Calculated properties

1. orthorhombic BaCaMgAs2 in Cmc2_1, mobile electrons: HSE06 + SOC Seebeck coefficient at 300 K (doping 1e+18 per cm³) -388 μV/K, Seebeck coefficient at 300 K (doping 1e+19 per cm³) -198 μV/K, Seebeck coefficient at 300 K (doping 1e+20 per cm³) -63 μV/K, Seebeck coefficient at 300 K (doping 1e+21 per cm³) -29 μV/K
2. rhombohedral HfZnPN in R-3m: HSE06 + SOC undoped Seebeck coefficient (600 K) 165 μV/K, undoped Seebeck coefficient (900 K) 121 μV/K
3. half-Heusler ZrCoBi: r²SCAN highest polar longitudinal frequency 267 cm-1
4. Fe7Co in P4/mmm: r²SCAN rms displacement at 298 K (Fe, c) 0.066 Å, rms displacement at 298 K (Fe, perpendicular to c) 0.065 Å, rms displacement at 298 K (Co, c) 0.065 Å, rms displacement at 298 K (Co, perpendicular to c) 0.062 Å
5. Bi5CuS8 in C2: r²SCAN highest polar longitudinal frequency 316 cm-1
6. YbMg2 in P63/mmc: r²SCAN electron phonon coupling lambda 0.15, three lowest branches share of lambda 16 %, superconducting temperature 0.00 K, superconducting temperature anisotropic 0.00 K, Sommerfeld coefficient with phonon enhancement 6.0 mJ/(K² mol of formula units), states of both spins at Fermi level 0.74 per eV per atom
7. Sr3SiO5 in P4/ncc, at 600 K: r²SCAN lattice thermal conductivity 1.2 W/(m K), isotopically pure lattice thermal conductivity 1.2 W/(m K), lattice thermal conductivity in 100 nm grains 1.2 W/(m K), lattice thermal diffusivity 0.45 mm²/s, isochoric heat capacity 2.64 MJ/(m³ K), heat capacity weighted anharmonic linewidth percent of frequency 7.5
8. orthorhombic UMoO5 in Pcca: r2SCAN+U rms displacement at 298 K (O, a) 0.097 Å, rms displacement at 298 K (O, b) 0.097 Å, rms displacement at 298 K (O, c) 0.093 Å
9. tetragonal zinc silicate in I-42m: r²SCAN largest Pockels coefficient 0.28 pm/V, largest n3r 1.46 pm/V, largest n3r over the permittivity along the field 0.23 pm/V
10. orthorhombic MgCd2Se2S in Cmc2_1: r2SCAN+rVV10 nearest neighbours (Mg–S) 2.44 Å, nearest neighbours (Cd–S) 2.54 Å, nearest neighbours (Mg–Se) 2.56 Å
11. tetragonal Al2GeTe4 in I-4: r2SCAN and r2SCAN+rVV10 static dielectric constant 13
12. monoclinic niobium oxide dibromide in C2: r2SCAN and r2SCAN+rVV10 largest Pockels coefficient 40.0 pm/V, largest n3r 489 pm/V, largest n3r over the permittivity along the field 27.8 pm/V